Simulation summary

Crystal & Space group & Theory & Magnetic moment per atom [μ_B/atom] \\
\hline
LiC9 & P6/mmm & DFT (r2SCAN) & 0.00 \\
Sc5Ni2Bi & P4/mmm & r2SCAN+rVV10 & 0.32 \\
SnInPt4 & Cm & DFT (r2SCAN) & 0.00 \\
Cd3InNS3 & Pmn21 & r2SCAN+rVV10 & 0.00 \\
Pt2InSn & P-6m2 & DFT (r2SCAN) & 0.00 \\
Ti5Ru6Bi2 & I4/mmm & DFT (r2SCAN) & 0.00 \\
Ta2ZrC2 & Immm & DFT (r2SCAN) & 0.00 \\
Ga2Mo4N & P4/mmm & DFT (r2SCAN) & 0.00 \\